Calculated properties

compound; space group; functional; plasma frequency [eV]; vF,rms [×10⁵ m/s]; product of electrical resistivity ρ and carrier mean free path λ [×10⁻¹⁶ Ω m²]; lowest free-carrier plasma energy [eV]; largest principal value of ωp [eV]; product of resistivity and electron mean free path along the most favourable axis [×10⁻¹⁶ Ω m²]
orthorhombic Sc5Sn2Bi2; Cmce; r2SCAN; 1.42; 1.81; 51.9; 0.96; 1.62; 42.4
SrCo2GeN; Cmcm; r2SCAN; 2.61; 3.28; 24.5; 2.26; 2.85; 20.4
hexagonal ScRuGe; P-62m; r2SCAN; 2.86; 4.17; 27.4; 0.66; 4.87; 9.46
monoclinic Sr3Mg2Cu4; C2/m; r2SCAN; 4.04; 5.49; 18.2; 2.65; 4.87; 13.5
tetragonal ScRu4ZnGa2; P4/mmm; r2SCAN; 5.02; 4.23; 9.00; 4.64; 5.20; 8.31
rhombohedral Sc4Rh2AuIn; R-3m; r2SCAN; 4.89; 5.13; 11.1; 4.56; 5.04; 10.4
orthorhombic Cu2NiS4; Imma; r2SCAN; 3.06; 3.11; 17.6; 2.56; 3.30; 15.5
trigonal Zr3SnCN; P-3m1; r2SCAN; 3.34; 5.77; 26.8; 1.95; 3.86; 20.3